{"compound": "CsCl-type NdZn(100) on top of tetragonal barium titanate (100)", "method": "r2SCAN+rVV10", "remark": "this method failed a lab check: work of separation", "work of separation [J/m²]": 2.98}
{"compound": "Cc Cu2GeS3(010) on P2/c InTaO4(110)", "method": "r2SCAN+rVV10", "work of separation [J/m²]": 1.12, "shortest distance across [Å]": 1.84, "interface dipole [eV]": 0.639}
{"compound": "tetragonal Ta2Ni(101) on top of cubic titanium nitride (100), fit 2", "method": "r2SCAN+rVV10", "work of separation [J/m²]": 3.27, "shortest distance across [Å]": 2.01, "contact potential [eV]": 1.64}
{"compound": "orthorhombic calcium titanate (010) on top of orthorhombic antiperovskite Ba3GeO(010)", "method": "r2SCAN+rVV10", "work of separation [J/m²]": 1.54, "shortest distance across [Å]": 1.81, "interface dipole [eV]": 2.08}
{"compound": "cubic niobium-germanium(100) on top of tetragonal zirconia(001)", "method": "r2SCAN+rVV10", "remark": "this method failed a lab check: work of separation", "work of separation [J/m²]": 2.40}
{"compound": "L12 HfIr3(110) on top of double perovskite tricalcium tungstate (010)", "method": "r2SCAN+rVV10", "remark": "this method failed a lab check: work of separation", "work of separation [J/m²]": 2.19}
{"compound": "P63/mmc MoTe2(0001) on I4/mmm Ba2ZnN2(001)", "method": "r2SCAN+rVV10", "work of separation [J/m²]": 0.605, "shortest distance across [Å]": 3.64, "interface dipole [eV]": 2.65}
{"compound": "palladium(001)/zircon-structured scandium phosphate (100) interface", "method": "r2SCAN+rVV10", "remark": "this method failed a lab check: a work of adhesion's change between two substrates", "work of separation [J/m²]": 0.830, "work of adhesion (at most twice the metal's surface energy) [J/m²]": 0.832, "contact angle [degrees]": 127}
{"compound": "trigonal lanthanum oxide (01-11) on top of trigonal GST(0001)", "method": "r2SCAN+rVV10", "work of separation [J/m²]": 0.373, "shortest distance across [Å]": 3.09, "interface dipole [eV]": -0.274}
{"compound": "Fm-3m Al(100) on P-3m1 SrZn2P2(10-11)", "method": "r2SCAN+rVV10", "remark": "this method failed a lab check: work of separation", "work of separation [J/m²]": 0.744}
{"compound": "orthorhombic antimony trisulfide (100) on top of chalcopyrite magnesium germanium phosphide (001)", "method": "r2SCAN+rVV10", "work of separation [J/m²]": 0.593, "shortest distance across [Å]": 2.10, "interface dipole [eV]": -0.146}
{"compound": "trigonal titanium diselenide (0001) on top of cubic silver bromide (111)", "method": "r2SCAN+rVV10", "remark": "this method failed a lab check: work of separation", "work of separation [J/m²]": 0.358}
{"compound": "fcc platinum(110) on top of rhombohedral RbLaO2(10-14), fit 2", "method": "r2SCAN+rVV10", "remark": "this method failed a lab check: work of separation", "work of separation [J/m²]": 1.68}
{"compound": "cubic LaNi2(111) on top of fcc gold(111)", "method": "r2SCAN+rVV10", "work of separation [J/m²]": 2.75, "shortest distance across [Å]": 2.74, "contact potential [eV]": -1.87}
{"compound": "α-W(110) on top of tetragonal titanium trialuminide (112), fit 4", "method": "r2SCAN+rVV10", "work of separation [J/m²]": 4.48, "shortest distance across [Å]": 2.52, "contact potential [eV]": 0.628}
{"compound": "cubic niobium-germanium(100) on top of cubic Sr3SnO(100), fit 2", "method": "r2SCAN+rVV10", "work of separation [J/m²]": 2.45, "shortest distance across [Å]": 2.98, "contact potential [eV]": 0.700}
{"compound": "trigonal Sb2Te(0001) on top of orthorhombic calcium manganite (010)", "method": "r2SCAN+rVV10", "remark": "this method failed a lab check: work of separation", "work of separation [J/m²]": 0.758}
{"compound": "rhombohedral cadmium cyanamide (01-12) on top of cubic cadmium selenide (100)", "method": "r2SCAN+rVV10", "work of separation [J/m²]": 0.499, "shortest distance across [Å]": 2.38, "interface dipole [eV]": -0.510}
{"compound": "R-3m CdCN2(01-12) on P63mc GaN(11-20)", "method": "r2SCAN+rVV10", "work of separation [J/m²]": 0.859, "shortest distance across [Å]": 1.98, "interface dipole [eV]": -0.593}
{"compound": "hexagonal PtSn(10-10) on top of tetragonal Pd4Se(100)", "method": "r2SCAN+rVV10", "work of separation [J/m²]": 2.94, "shortest distance across [Å]": 2.51, "contact potential [eV]": -0.317}
{"compound": "chromium(110)/Ta-terminated tantalum nitride (10−12) (tungsten carbide type) interface", "method": "r2SCAN+rVV10", "work of separation [J/m²]": 3.67, "work of adhesion (at most twice the metal's surface energy) [J/m²]": 3.67, "contact angle [degrees]": 80.2, "spacing [Å]": 2.15}
{"compound": "stannite Cu2CdSnTe4(001) on top of titanium dioxide (110) [P4_2/mnm]", "method": "r2SCAN+rVV10", "work of separation [J/m²]": 0.432, "shortest distance across [Å]": 1.99, "interface dipole [eV]": -0.482}
{"compound": "trigonal Sb2Te(0001) on top of zinc-blende zinc telluride (111)B", "method": "r2SCAN+rVV10", "remark": "this method failed a lab check: work of separation", "work of separation [J/m²]": 0.255}
{"compound": "orthorhombic YGe3(010) on top of cubic beryllium selenide (110)", "method": "r2SCAN+rVV10", "remark": "this method failed a lab check: work of separation", "work of separation [J/m²]": 0.827}